First-principles data

CHCHCHCHCCC adsorbed on the Mo(110) surface by rev-vdW-DF2 => minimum bond length from adsorbed-species carbon to surface molybdenum 2.04 Å, minimum bond length from adsorbed-species hydrogen to surface molybdenum 2.04 Å, maximum C-C bond length within the adsorbate 1.44 Å, intra-adsorbate C–H bond length 1.15 Å
1,3-dimethylimidazol-2-ylidene adsorbed on bare β-Mo2N(001), molecular adsorption, coverage 0.69 nm⁻² by r2SCAN+rVV10 (remark: the surface is metastable, as it has a lower form) => min. d(C–Mo), adsorbate C to surface Mo 2.03 Å, min. d(N–Mo), adsorbate N to surface Mo 2.27 Å, largest adsorption-induced change in C-N bond length 0.120 Å